At the derived from HSE06 and from an estimate of the branch point (r²SCAN) level, olivine-type Cd2GeO4 in Pnma shows an EBP − E_CBM (shifted) of 0.25 eV. At the derived from HSE06 and from an estimate of the branch point (r²SCAN) level, InSn2ON3 in R-3m shows an EBP − E_CBM (shifted) of 0.34 eV. At the derived from HSE06 and from an estimate of the branch point (r²SCAN) level, In4GaN5 in P21 shows an EBP − E_CBM (shifted) of 0.71 eV. According to derived from HSE06 and from an estimate of the branch point (r²SCAN), ZnInNS in Pca21 has an EBP − E_CBM (shifted) of -0.04 eV. At the derived from HSE06 and from an estimate of the branch point (r²SCAN) level, InGa3O6 in P-1 shows an EBP − E_CBM (shifted) of -0.15 eV. At the derived from HSE06 and from an estimate of the branch point (r²SCAN) level, Cd3GeO5 in P21 shows an EBP − E_CBM (shifted) of 0.71 eV. According to derived from HSE06 and from an estimate of the branch point (r²SCAN), CdGeN2 in Pna21 has an EBP − E_CBM (shifted) of -0.02 eV. According to derived from HSE06 and from an estimate of the branch point (r²SCAN+rVV10), InGaN2 in Pna21 has an EBP − E_CBM (shifted) of 0.20 eV.